Calculated properties

We ran MACE-MPA-0 (machine-learned potential) on NbO4Y (P2/c, No. 13) (remark: without LO-TO splitting) and found that its maximum zone-center phonon frequency (no LO-TO splitting) is 756 cm^-1. Experimentally, NbO4Y (M fergusonite (monoclinic), C2/c) has a highest zone-centre phonon of 815 cm⁻¹ (powder, Raman-active modes only, Raman spectroscopy). We ran PBE on C5Ta2Zr3 (R-3m, No. 166) (remark: without LO-TO splitting) and found that its maximum zone-center phonon frequency (no LO-TO splitting) is 655 cm^-1. We ran PBEsol on Sr2HfZrN4 (C2/m) (remark: without LO-TO splitting) and found that its maximum zone-center phonon frequency (no LO-TO splitting) is 595 cm^-1. When InScSe3 (P3m1, No. 156) is calculated with PET-OMat-S+D3(BJ) (machine-learned potential) (remark: without LO-TO splitting), the maximum zone-center phonon frequency (no LO-TO splitting) is 265 cm^-1. We ran PBEsol on VTaC2 (P4/mmm) (remark: without LO-TO splitting) and found that its maximum zone-center phonon frequency (no LO-TO splitting) is 703 cm^-1. We ran PBEsol on Ge2N4Sn (P21/m, No. 11) (remark: without LO-TO splitting) and found that its maximum zone-center phonon frequency (no LO-TO splitting) is 880 cm^-1. We ran PET-OMAD-S (machine-learned potential) on Ge2Si2TiZr (F222, No. 22) (remark: without LO-TO splitting) and found that its maximum zone-center phonon frequency (no LO-TO splitting) is 380 cm^-1. We ran MACE-MPA-0 (machine-learned potential) on CCaO (I4mm, No. 107) (remark: without LO-TO splitting) and found that its maximum zone-center phonon frequency (no LO-TO splitting) is 1442 cm^-1. When BiSeTeTl (R3m, No. 160) is calculated with PET-MAD-S 1.6 (machine-learned potential) (remark: without LO-TO splitting), the maximum zone-center phonon frequency (no LO-TO splitting) is 126 cm^-1. When CsGa2RbS4 (C2, No. 5) is calculated with SevenNet-0+D3(BJ) (machine-learned potential) (remark: without LO-TO splitting), the maximum zone-center phonon frequency (no LO-TO splitting) is 355 cm^-1. We ran PBE+D3(BJ) on F2H2K2Mg (I4/mmm, No. 139) (remark: without LO-TO splitting) and found that its maximum zone-center phonon frequency (no LO-TO splitting) is 1102 cm^-1. When NiRuSi2 (P21, No. 4) is calculated with PBEsol (remark: without LO-TO splitting), the maximum zone-center phonon frequency (no LO-TO splitting) is 442 cm^-1. When Cu2InGaO4 (P-3m1) is calculated with SevenNet-0 (machine-learned potential) (remark: without LO-TO splitting), the maximum zone-center phonon frequency (no LO-TO splitting) is 719 cm^-1. We ran EAM (force field) on Ag3Al4 (C2/m, No. 12) (remark: doubtful: it relaxed to a cell whose proportions differ from the given one's by over 8%; without LO-TO splitting) and found that its maximum zone-center phonon frequency (no LO-TO splitting) is 271 cm^-1. We ran PBEsol on AgCuTi2 (P4mm, No. 99) (remark: without LO-TO splitting) and found that its maximum zone-center phonon frequency (no LO-TO splitting) is 303 cm^-1. When Ti3Pt3Ge2Si (I-4m2) is calculated with PBE (remark: without LO-TO splitting), the maximum zone-center phonon frequency (no LO-TO splitting) is 321 cm^-1.